Calculated properties

We ran r²SCAN on an O atom (neighbours Zn at 2.05 Å (which has 4 O), In at 2.14 Å (5 O), In at 2.17 Å (6 O), In at 2.43 Å (5 O); 2.58 Å from the defect) at an O vacancy (charge +1; the missing O was bonded to 1 In, 1 Ga and 1 Zn; nearest metals In at 1.9 Å, Zn at 2.1 Å, Ga at 2.3 Å, In at 3.0 Å and In at 3.4 Å) in am-InGaZnO4 (remark: a learned potential made the glass; it may ionize in a larger cell; this form is never the stable one in HSE06) and found that its net s spin on the atom (in its PAW sphere) is 0.006 electrons and its net p spin on the atom (in its PAW sphere) is 0.047 electrons.